First-principles data

compound	space group	case	method	softest optical mode frequency at q = 0 (negative if unstable) [cm⁻¹]
CoAuCu	P3m1	+3% biaxial strain in the (11-20) plane	DFT (PBEsol)	64.25